* MnTi/a-HfO2: DFT-r2SCAN (remark: a learned potential made the glass) work function of the separated electrode 3.51 eV, ideal work of separation with unrelaxed surfaces 3.53 J/m^2
* Co3Ni on amorphous HfO2: DFT-r2SCAN (remark: a learned potential made the glass) work function of the separated electrode 4.35 eV, ideal work of separation with unrelaxed surfaces 2.01 J/m^2
* TiV/a-Al2O3: DFT-r2SCAN (remark: a learned potential made the glass) work function of the separated electrode 3.63 eV, ideal work of separation with unrelaxed surfaces 3.68 J/m^2
* AuBe/a-ZrO2: DFT-r2SCAN (remark: a learned potential made the glass) work function of the separated electrode 4.13 eV, ideal work of separation with unrelaxed surfaces 2.71 J/m^2
* Pt3Lu on amorphous Al2O3: DFT-r2SCAN (remark: a learned potential made the glass) work function of the separated electrode 4.08 eV, ideal work of separation with unrelaxed surfaces 1.65 J/m^2
* Hf3Ir/a-ZrO2: DFT-r2SCAN (remark: a learned potential made the glass) work function of the separated electrode 3.57 eV, ideal work of separation with unrelaxed surfaces 4.33 J/m^2
* Ta3Co on amorphous HfO2: DFT-r2SCAN (remark: a learned potential made the glass) work function of the separated electrode 4.00 eV, ideal work of separation with unrelaxed surfaces 3.31 J/m^2
* CaTi/a-ZrO2: DFT-r2SCAN (remark: a learned potential made the glass) work function of the separated electrode 3.01 eV, ideal work of separation with unrelaxed surfaces 3.90 J/m^2
* Al3Zn/a-HfO2: DFT-r2SCAN (remark: a learned potential made the glass) work function of the separated electrode 4.17 eV, ideal work of separation with unrelaxed surfaces 1.99 J/m^2
* AuBa/a-HfO2: DFT-r2SCAN (remark: a learned potential made the glass) work function of the separated electrode 2.32 eV, ideal work of separation with unrelaxed surfaces 2.06 J/m^2
* Ti on amorphous HfO2: DFT-r2SCAN (remark: a learned potential made the glass) work function of the separated electrode 3.60 eV, ideal work of separation with unrelaxed surfaces 4.19 J/m^2
* In3Hf/a-Al2O3: DFT-r2SCAN (remark: a learned potential made the glass) work function of the separated electrode 4.04 eV, ideal work of separation with unrelaxed surfaces 0.663 J/m^2
* Ag3Ni/a-HfO2: DFT-r2SCAN (remark: a learned potential made the glass) work function of the separated electrode 4.28 eV, ideal work of separation with unrelaxed surfaces 0.785 J/m^2
* FeNi/a-Al2O3: DFT-r2SCAN (remark: a learned potential made the glass) work function of the separated electrode 4.31 eV, ideal work of separation with unrelaxed surfaces 1.49 J/m^2
* Tc3Si/a-HfSiO4: DFT-r2SCAN (remark: a learned potential made the glass) work function of the separated electrode 4.28 eV, ideal work of separation with unrelaxed surfaces 1.16 J/m^2
* AlSn/a-HfO2: DFT-r2SCAN (remark: a learned potential made the glass) work function of the separated electrode 4.16 eV, ideal work of separation with unrelaxed surfaces 1.38 J/m^2